Computed values

Calculations on the (111) surface of Li2Pd2H in Cmce with DFT-PBEsol yield a surface energy σ of 1.2 J/m^2.

Calculations on a (213)-oriented surface of tetragonal Heusler Rh2FeSb with DFT (r2SCAN) yield a surface energy σ of 1.3 J/m^2.

With DFT (r2SCAN), we obtain for a (001)-oriented surface of Co4As11Te in No. 8 a surface energy σ of 0.9 J/m^2.

Calculations on a (211)-oriented surface of Nb3Ni in No. 223 (nonmagnetic calculation) with DFT (r2SCAN) yield a surface energy σ of 2.4 J/m^2.

Calculations on a (112)-oriented surface of BeInAl2SiN5 in No. 9 with DFT (r2SCAN) yield a surface energy σ of 2.1 J/m^2.

Calculations on a (211)-oriented surface of Ta3Ni4Sn4 in No. 121 (nonmagnetic calculation) with DFT (r2SCAN) yield a surface energy σ of 1.9 J/m^2.

Calculations on a (010)-oriented surface of Zr3O in No. 36 with DFT-PBEsol yield a surface energy σ of 2.0 J/m^2.

Calculations on the (001) surface of Fr2Te in Pnma with r2SCAN+rVV10 yield a surface energy σ of 0.2 J/m^2.

With DFT (r2SCAN), we obtain for a (001)-oriented surface of Ti4ON4 in No. 63 a surface energy σ of 1.1 J/m^2.

Calculations on the (10-13) surface of CaAuBi in P63/mmc with r2SCAN+rVV10 (remark: perhaps lowered by a distortion) yield a surface energy σ of 0.6 J/m^2.

With DFT (r2SCAN), we obtain for a (102)-oriented surface of ThMnSiN in No. 129 a surface energy σ of 1.1 J/m^2.

Calculations on a (211)-oriented surface of TiNbFe4Sn2 in No. 123 with DFT (r2SCAN) yield a surface energy σ of 1.9 J/m^2.

With r2SCAN+rVV10, we obtain for a (20-1)-oriented surface of Mg4Si2O7(OH)2·H2O in No. 8 a surface energy σ of 1.0 J/m^2.

With DFT-PBEsol, we obtain for the (100) surface of Cr3Co2SiC in Fd-3m a surface energy σ of 3.2 J/m^2.

With DFT (r2SCAN), we obtain for the (011) surface of HfTi2Cr3Ge3 in Pnma a surface energy σ of 1.9 J/m^2.

Calculations on the (10-2) surface of Tl4SnS4 in P2/m with r2SCAN+rVV10 yield a surface energy σ of 0.2 J/m^2.